- reaction Rh(cod)(Cp)* → Rh(Cp)* + cod* on Rh(111) precovered with 7.6 O per nm², 1.57 nm² cell, cod: 1,5-cyclooctadiene: rev-vdW-DF2 (remark: this method missed its lab check on clean surfaces' barriers; the layer has a lower arrangement that the search missed; the saddle has no imaginary mode on a rigid slab; the search may have missed a lower arrangement of the layer; DFT didn't follow the whole path) energy of the transition state relative to the gas-phase reactant 0.56 eV